Task: estimate the DFT (r2SCAN) result for orthorhombic IrV (uniaxial strain ε = -2.4% along [010]).
Answer: longest distance from Ir to its first shell of neighbours 2.939 Å and mean transverse strain 0.797 %

Q: What does DFT (r2SCAN) give for ScIrGa2 (Cmcm)?
A: The longest distance from Ir to its first shell of neighbours is 2.942 Å.

Task: estimate the DFT (r2SCAN) result for B19 IrMo (No. 51) (uniaxial strain ε = -3% along [001]).
Answer: longest distance from Ir to its first shell of neighbours 2.775 Å and mean transverse strain 0.752 %

Task: estimate the DFT (r2SCAN) result for CuIrHf (No. 63) (biaxially strained by -0.8% in the (010) plane).
Answer: longest distance from Ir to its first shell of neighbours 3.101 Å and strain normal to the (010) plane 0.931 %

Task: estimate the DFT (r2SCAN) result for Ir5Ta3 (No. 38) (external pressure of 12 GPa).
Answer: longest distance from Ir to its first shell of neighbours 2.836 Å and change in volume -3.563 %

Q: What does DFT (r2SCAN) give for MnIr2 (Cmmm)?
A: The longest distance from Ir to its first shell of neighbours is 2.746 Å.

Q: What does DFT (r2SCAN) give for B19 IrW (No. 51) (biaxially strained by -1.5% in the (100) plane)?
A: The longest distance from Ir to its first shell of neighbours is 2.806 Å and the strain normal to the (100) plane is 0.924 %.

Task: estimate the DFT (r2SCAN) result for Ir3Mg (No. 44) (external pressure of 12 GPa).
Answer: longest distance from Ir to its first shell of neighbours 2.767 Å and change in volume -3.958 %

Q: What does DFT (r2SCAN) give for NiIrMnV (No. 47) (uniaxial strain ε = +1% along [100]) (remark: doubtful)?
A: The longest distance from Ir to its first shell of neighbours is 2.654 Å and the mean transverse strain is -0.351 %.

Q: What does DFT (r2SCAN) give for IrCoGe2 (No. 31) (uniaxial strain ε = +1% along [010])?
A: The longest distance from Ir to its first shell of neighbours is 3.071 Å and the mean transverse strain is -0.515 %.